At the r2SCAN+rVV10 level, rubidium lead trichloride (Cmcm) shows an E_f of -1.8 eV atom⁻¹.
At the r2SCAN level, NaLa2Ir (Fm-3m) shows an E_f of -0.2 eV atom⁻¹.